[PBEsol] ordered Pb2SnTe1.5Se1.5 in C2/m, No. 12: volume = 30.1 Å³ per atom